| compound | space group | system | method | average volume per atom [A^3/atom] |
|---|---|---|---|---|
| As1 Ba1 K1 | P-62m | - | hybrid DFT (HSE06) | 35 |
| F12 Mn1 Sn1 Tl4 | R-3m | -0.5% biaxial strain in the (0001) plane | DFT (r2SCAN) | 17 |
| Au1 Ba2 P1 | R3m | - | DFT (r2SCAN) | 37 |
| Al4 Mo2 Pt2 Ta1 | C222 | at 4 GPa | PET-OMat-S (machine-learned potential) | 15 |